First-principles data

compound; space group; theory; result
CuAu4Sn; Pmmm; r2SCAN; "mean Cu Bader volume 11.0 Å3; mean Au Bader volume 19.2 Å3; mean Sn Bader volume 19.4 Å3"
HgAlIO6; P-31c; r2SCAN; atomic volume 12.2 Å3/atom
TiFePtZn; F-43m; r2SCAN; formation energy -0.49 eV per atom
Hf6C2ON3; C2/m; r2SCAN; "N 2p orbital occupancy per atom 4.1; centroid of the occupied N 2p PDOS (EF = 0) -5.70 eV"
half-Heusler GdPtBi; -; r2SCAN+rVV10; "absorptive part of the interband relative permittivity at 3 eV 12; absorptive part of the interband relative permittivity at 5 eV 12"
Ca3Rh2Ag; P4/mmm; r2SCAN; "Rh 4d orbital occupancy per atom 9.0; centroid of the occupied Rh 4d PDOS (EF = 0) -1.53 eV; Ag 4d orbital occupancy per atom 9.9; centroid of the occupied Ag 4d PDOS (EF = 0) -4.89 eV"
CoCu; R-3m; r2SCAN; formation energy 0.04 eV per atom
NbV2Au2; I4/mmm; r2SCAN; "ħω_p (intraband, unscreened) 3.30 eV; energy of the lowest plasmon mode 12.23 eV; solar absorptance αs (opaque) 41 %; VLT (10 nm film) 15 %; interband ε2 averaged over 800–2500 nm 40"
C12H16S2; Pc; r2SCAN+rVV10; atomic volume 9.3 Å3/atom
Cs4CuGe2O7; P-1; HSE06; calculated minimum direct band gap 3.89 eV
Tl6NpCl12; P-1; r2SCAN+U; magnetic moment 0.00 μB per atom
CaCr2Al10; P4/nmm; r2SCAN; magnetic moment 0.00 μB per atom